Computed values

hexagonal La2O3 in P-3m1, F atom occupying an O lattice site next to a Si atom occupying a La lattice site (FO–SiLa), charge +2, on the O site with 6 La at 2.73 Å, atom: O with 1 Si at 1.65 Å and 3 La at 2.65 to 2.85 Å, 1.7 Å from the defect / r2SCAN / Bader charge of O (ground state): -1.56 e / change in the Bader charge of O (from the perfect crystal): -0.20 e
corundum (Al2O3), Ge atom occupying an Al lattice site (GeAl), μ_tot(q = 0) = 1 μB, μ_tot(q = -1) = 0 μB / r2SCAN (remark: one charge is never the lowest (negative U)) / mass-weighted displacement ΔQ between the charge states (0/-1): 2.08 amu^½ Å / largest displacement of an atom between the charge states (0/-1): 0.17 Å
reaction 2 Ni(EtCp)2(g) + 3 Al(CH3)3(g) + 5/2 H2(g) → Ni2Al3(s) + 4 cyclo[C(CHCH3)CHCHCHCH](g) + 9 CH4(g) / rev-vdW-DF2 (remark: this method missed its lab check, putting depositions too far uphill) / electronic reaction energy: -6.28 eV / reaction free energy with each gas at 1 bar (200 °C): -8.84 eV / reaction free energy with each gas at 1 bar (300 °C): -9.41 eV / reaction free energy with each gas at 1 bar (400 °C): -9.95 eV
Al1 Co1 in Pm-3m, under (123)[-1-11] shear, all other stress components relaxed / PBEsol (remark: not checked against measurements) / engineering shear strain at the peak stress: 35 %
the reaction CH3NH* → CH3* + NH* on Al/Cu-terminated η2-CuAl(001) (axes b < c < a) / rev-vdW-DF2 / C-N distance in the transition state (breaking bond): 2.26 Å / magnitude of the transition state's imaginary frequency (rigid slab): 476 cm-1 / net Bader charge on the adsorbate in the transition state: -1.37 e / zero-point correction to the forward barrier: -0.17 eV
(2×1) Ge(100) with H on every dimer atom, one each, after 4.7 nm⁻² of the H is displaced by F, removal of one surface atom as GeF2(g), 1.28 nm² supercell / rev-vdW-DF2//r2SCAN+rVV10 (remark: not checked against measurements; an upper bound) / removal energy (at the easiest site found, with any ligands taken from the surface): 2.04 eV
TiTaN2 in I41/amd, Ga migration by the interstitial mechanism, an ordered alloy / RPBE on r2SCAN geometries (remark: not checked against measurements) / migration barrier (along [010]): 1.39 eV / migration barrier (in all three dimensions): 1.68 eV / solution energy at the highest saddle (against bulk Ga): 10.25 eV / energy of the true interstitial above the lowest form, where it takes a host atom's site: 1.25 eV / migration barrier as a true interstitial, never resting on a host atom's site: 0.14 eV
Ir(111) + 1/4 ML O (fcc hollows, 2×2), band of the bend of CH bonded to two C and Ir (mixed with the C-C stretch of CH bonded to two C and Ir; the 3rd highest in wavenumber of 6 such; 2 modes per cell) at the reacting site after the step RuCp2 → Ru(C5H5)* + C5H5*, 1.0 nm² surface cell / PBEsol (remark: not checked against measurements; the product may have lower forms) / infrared intensity (per cell, field normal to the surface): 0.0 km/mol
α-quartz SiO2, Ag atom occupying a Si lattice site (AgSi), spin-polarized, total moment 1 μB at charge state -2 and 0 μB at charge state -3, not the lowest-energy structure but a metastable one at charge state -3 / HISS (remark: an unsure charge correction; the carrier changes its orbital on the way; one vibration describes it poorly; such barriers missed their lab check, and real ones can be far lower) / classical capture barrier from the configuration-coordinate curves (electron capture at charge -2): 0.06 eV / Marcus capture barrier (electron capture at charge -2): 0.00 eV
rock salt Zn0.67Mg0.33O with Se on 8.33% of the anion sites, stress-free, one quasi-random Zn32Mg16O44Se4 cell / r2SCAN+rVV10 / volume per cation site: 20.82 Å³
C1 Zr1 in Fm-3m, vacancy-assisted Re migration, Zr-site substitutional–vacancy pair, vacancy also on the Zr site / r2SCAN / Bader charge of Re (in the lowest state): 1.13 e / magnetic moment of Re (in the lowest state): 0 μB / relaxation volume (in the lowest state): -4.1 Å³ / shortest Re-C distance (in the lowest state): 1.93 Å
Hf1 O4 Zr1 in Pc, Mn atom occupying a Hf lattice site (MnHf), polar orthorhombic phase, Hf and Zr in alternate (001) planes, charge 0, spin 3/2, about C1 symmetry, nucleus: O with 1 Mn at 1.90 Å, 1 Hf at 2.07 Å and 1 Zr at 2.21 Å, 1.9 Å from the atom with the most spin / HSE06 / net p spin on the atom (in its PAW sphere): -0.038 electrons
Mg1 Se8 Zn7 in F-43m, Cl interstitial (Cl_i), ordered alloy, elemental reference states for all atomic chemical potentials / r2SCAN with HSE06 band edges (remark: a lower state may be missing; not checked against measurements) / formation energy with Fermi level in mid gap: 1.29 eV / most stable charge with Fermi level in mid gap: 1 e
aqueous-phase scission of the germanium–silicon bond in Ge(OH)F2-SiH3 (a molecular model for SiGe) by the HF2⁻ ion, extra explicit waters: 3, etchant: 1 M, mechanism: associative / LC-ωPBE-D3(BJ)/SMD//B3LYP-D4 (remark: this method missed its lab check; no saddle was found, so a constrained structure stands in for it) / Gibbs energy of the first transition state relative to the separated reactants (Ge-F forms, 25 °C): 32.1 kJ/mol
reaction of H3PO4 with Zr(OH)3–OZr(OH)3 (model compound for ZrO2) that cleaves the Zr–O linkage in aqueous solution, explicit solvation by 2 further H2O, 1 mol dm⁻³ etchant, mechanism in which the metal first coordinates the new ligand / LC-ωPBE-D3(BJ)/SMD//B3LYP-D4 (remark: this method missed its lab check; the change with temperature is unreliable; another path, with a much lower barrier, may be taken instead; the metal has fewer neighbors than in many solids, so may react far more easily than its film; the metal may hold too few waters; ωB97M-V's barriers on metals are below measured ones; forms with a further bridge, which can be much lower, were left out) / log10 of the Eyring rate per bond in s⁻¹ (80 °C, 1 mol/L of etchant): 5.6 / log10 of the Eyring rate per bond in s⁻¹ (160 °C, 1 mol/L of etchant): 7.0
the aqueous cleavage of the In-P bond of In(OH)2(H2O)-PH2 (a cluster model of InP) by OH⁻, 1 further explicit water, etchant at 1 mol/L, hydrolysis / DLPNO-CCSD(T)/CBS//B3LYP-D4 plus ωB97M-V/SMD solvation (remark: this method missed its lab check; includes the metal's uptake of water; the metal may hold too few waters; with so few waters the separated reactants lie too high, so the etchant seems too reactive) / Gibbs energy of the reactant complex relative to the separated reactants (25 °C): -56.8 kJ/mol / Gibbs energy of the first transition state relative to the separated reactants (In-P breaks, 25 °C): 49.7 kJ/mol / Gibbs energy of the intermediate relative to the separated reactants (with the bond broken and no new group other than water on the metal, 25 °C): 36.5 kJ/mol / Gibbs energy of the second transition state relative to the separated reactants (H transfer, 25 °C): 41.0 kJ/mol / Gibbs energy of the product complex relative to the separated reactants (25 °C): -31.0 kJ/mol